K1 Mg1 P7 [P2₁2₁2₁]
functional: r2SCAN
dn_avg/dP: 79.35 10⁻³ per GPa
maximum stress-optic coefficient: 48.77 per TPa
max. AOFM for longitudinal acoustic waves: 119.53 10⁻¹⁵ s³/kg
highest value of the Brillouin figure n⁷p²/(ρv): 2819.8 10⁻⁹ m² s/kg

antiperovskite Ca3BiN [Pm-3m]
functional: strained cells' stresses (r²SCAN)
longitudinal elastic constant cl (input to AMSET): 128 GPa